[PET-OMat-S (machine-learned potential)] Ni-In-Sn-Bi compound NiIn2SnBi [P3m1] (remark: without LO-TO splitting): ω_max(Γ) = 182 cm^-1
[DFT-r2SCAN] CoNi3Ga4Ge4 (cobalt nickel gallium germanide) [I-42m] (remark: without LO-TO splitting): ω_max(Γ) = 269 cm^-1
[DFT-r2SCAN] Sr2Pb4Te5S [C2/m] (remark: without LO-TO splitting): ω_max(Γ) = 196 cm^-1
[PET-MAD-S 1.6 (machine-learned potential)] CsLaO2 (cesium lanthanum oxide) [R3m] (remark: without LO-TO splitting): ω_max(Γ) = 415 cm^-1
[DFT-r2SCAN] Mg-Sn compound MgSn5 [P-62m] (remark: without LO-TO splitting): ω_max(Γ) = 152 cm^-1
[DFT-PBEsol] Ca-Mg-La-Ag compound CaMgLaAg [F-43m] (remark: without LO-TO splitting): ω_max(Γ) = 210 cm^-1
[DFT-HSE06] MnNi2CuN (manganese nickel copper nitride) [P4/mmm] (remark: not the ground state; without LO-TO splitting): ω_max(Γ) = 671 cm^-1
[DFT-PBEsol] ScTaO4 [Cmmm] (remark: without LO-TO splitting): ω_max(Γ) = 811 cm^-1